{"formula": "VBO4", "sg": "I-4, #82", "xc": "DFT-r2SCAN", "volumetric mass density [g/cc]": 2.48, "formation energy ΔE_cp relative to the most competing phases [meV atom⁻¹]": 15, "energy of cohesion [eV per atom]": 6.19}